Calculated properties

We ran rMS-RPBEl on a substitutional germanium impurity at the bismuth site (Ge<sub>Bi</sub>) (site 2 of 2) in LiIrBi<sub>2</sub>O<sub>6</sub> [R3, No. 146] (1 out of 6) and found that its density of states within about 0.4 eV of the Fermi level is 0.397 states/eV per atom.

When a substitutional cobalt impurity at the manganese site (Co<sub>Mn</sub>) in Mn<sub>2</sub>Fe<sub>4</sub>PdNi<sub>5</sub> [P2/m, No. 10] (1 out of 4) is calculated with DFT (PBEsol), the substitution energy is -0.3 eV.

We ran hybrid DFT (HSE06) on LaYNiCu(110) surface [F-43m, No. 216] (film 4.9 angstroms in thickness) and found that its density of states within about 0.2 eV of the Fermi level is 0.537 states/eV per atom.

When In<sub>5</sub>AlN<sub>6</sub> [P3m1, No. 156] is calculated with DFT (r2SCAN), the lattice constant a is 3.461 Å and the lattice constant c is 17.07 Å.

We ran DFT (PBEsol) on the neutral iodine vacancy (V<sub>I</sub>) (next to 3 Ge) in a sheet of SrGe<sub>2</sub>I<sub>6</sub> (27-atom cell, μ<sub>i</sub> = μ<sub>i</sub>(pure element)) and found that its defect formation energy is 2.6 eV.

We ran DFT (r2SCAN) on CaLaAsSe(11-20) surface [R3m, No. 160] (film 10.7 angstroms in thickness) and found that its electron affinity is 2.9 eV.

When BaMnFeAs<sub>2</sub> [I-4m2, No. 119] is calculated with DFT (PBEsol) (remark: doubtful), the density of states within about 0.2 eV of the Fermi level is 0.626 states/eV per atom, the spin polarisation near the Fermi level is 35.19 %, the shear modulus (Hill average) is 37.46 GPa, the Young's modulus (Hill average) is 91.03 GPa, the elastic constant C11 is 100.4 GPa and the elastic constant C12 is 15.94 GPa.

We ran DFT (r2SCAN) on a substitutional barium impurity at the cesium site (Ba<sub>Cs</sub>) in Cs<sub>2</sub>MgSnTe<sub>4</sub> [I-42m, No. 121] (1 out of 8) and found that its lattice constant a is 9.119 Å, its lattice constant c is 7.543 Å, its mean distance from the doped site to its 10 nearest neighbours is 3.798 Å and its change in volume per atom is -2.817 %.

When Ca<sub>4</sub>Po<sub>3</sub>Te [Pm-3m, No. 221] is calculated with GAM, the energy of formation is -1.0 eV/atom.

We ran hybrid DFT (HSE06) on Mo<sub>4</sub>Cr<sub>3</sub> [I4/mmm, No. 139] and found that its density of states within about 0.2 eV of the Fermi level is 0.479 states/eV per atom.

When Mg<sub>15</sub>PdC<sub>8</sub> [F-43m, No. 216] is calculated with hybrid DFT (HSE06), the calculated widest gap near the Fermi level is 0.982 eV and the calculated gap between filled and empty levels is 0.000 eV.

We ran DFT (PBEsol) on Mg<sub>12</sub>Zn<sub>2</sub>InGa<sub>3</sub> [P-6, No. 174] and found that its volume is 20 Å³/atom.

We ran hybrid DFT (HSE06) on a substitutional palladium impurity at the gold site (Pd<sub>Au</sub>) in LaAuBi [P6<sub>3</sub>/mmc, No. 194] (1 out of 12) and found that its substitution energy is -0.6 eV.

We ran TM on V substituting for Si (site 1 of 2) in two-layer pseudowollastonite (CaSiO3) [C2/c] (1 in 6) (remark: doubtful) and found that its calculated widest gap near the Fermi level is 2.593 eV.

We ran hybrid DFT (HSE06) on La<sub>2</sub>Ni<sub>2</sub>GeSi(11-20) surface [P-6m2, No. 187] (film 6.1 angstroms in thickness) and found that its calculated band gap is 0.0 eV.

We ran DFT (PBEsol) on GeScGaTe<sub>4</sub> [I-4, No. 82] (remark: doubtful: the cell and its end members may not have kept one structure) and found that its energy of mixing from GeSc2Te4 and GeGa2Te4 in the I-4 structure is 10.30 meV/atom.

When a (110) film of HfPd2Sn (about 9 Å thick, with Mg for the outermost Hf) is calculated with DFT (PBEsol), the work function is 4.4 eV.

We ran DFT (r2SCAN) on Ir<sub>4</sub>Ni<sub>5</sub> [I4/mmm, No. 139] and found that its density of states within about 0.4 eV of the Fermi level is 1.387 states/eV per atom.

We ran DFT (LDA) on Sc<sub>5</sub>As<sub>4</sub>S(110) surface [I4/m, No. 87] (film 12.0 angstroms in thickness) and found that its work function is 4.2 eV.

We ran r2SCAN+rVV10 on ordered In<sub>0.5</sub>Ga<sub>0.5</sub>S(010) surface [P2<sub>1</sub>/m, No. 11] (film 7.3 angstroms in thickness) and found that its electron affinity is 3.5 eV.

We ran DFT (r2SCAN) on Ti<sub>2</sub>ZnAl<sub>3</sub> [Cmmm, No. 65] and found that its lattice constant a is 3.861 Å, its lattice constant b is 12.04 Å, its lattice constant c is 3.993 Å, its density is 4.330 g/cm³, its mean distance to the nearest neighbour is 2.733 Å and its shortest distance between two atoms is 2.720 Å.

When NbRu<sub>3</sub>Ge<sub>2</sub> [P4/mmm, No. 123] is calculated with DFT (PBEsol), the elastic constant C33 is 353.4 GPa, the elastic constant C44 is 75.59 GPa, the Poisson's ratio (Hill average) is 0.347, the longitudinal speed of sound in a polycrystal is 5.810 km/s, the transverse speed of sound in a polycrystal is 2.813 km/s and the elastic Debye temperature is 389.6 K.

We ran DFT (LDA) on a substitutional chlorine impurity at the selenium site (Cl<sub>Se</sub>) in HfGeSe [P4/nmm, No. 129] (1 out of 16) (remark: doubtful: it includes the strain energy of another functional's geometry) and found that its substitution energy is 0.3 eV.

When AgPdZnSi2 [C2] is calculated with DFT (r2SCAN), the bulk modulus is 108 GPa.